First-principles data

Q: What does r²SCAN give for YBa$_2$PoO$_6$ (R-3, rhombohedral)?
A: The net magnetization is 0.1 μ_B/atom.

Task: estimate the r²SCAN result for Cd$_2$RbCs$_3$F$_9$ (P-3m1, trigonal).
Answer: net magnetization 0.1 μ_B/atom